Simulation summary

With r2SCAN+rVV10, we obtain for the reaction Si-Si + H2S → Si-SH + H-Si of one molecule with one Si-Si bond in silicon (amorphous, hydrogenated, 10 at.% H, cell formula H12Si108) (at one 2.41 Å bond picked as typical, with the attacked Si bonded to 4 Si, and the leaving Si to 4 Si at angles of 90°, 107° and 118° to the bond, at the transition state) (remark: a learned potential made the glass) an attacked-Si Bader charge of 0.33 e, a q_Bader(leaving Si) of -0.16 e, a Bader charge on the S atom of the molecule of -0.43 e and a Bader charge of the transferred hydrogen of 0.04 e.